Computed values

monoclinic HfO2 (P21/c), In on Hf's site next to interstitial Cu, charge +1, spin 1/2, about C1 symmetry, nucleus: O with 1 Cu at 1.93 Å and 3 Hf at 2.15 to 2.21 Å, 1.93 Å from the atom with the most spin by r2SCAN on HSE06 geometries => ¹⁷O quadrupole coupling constant -3.37 MHz, Voronoi spin population of the atom 0.101 electrons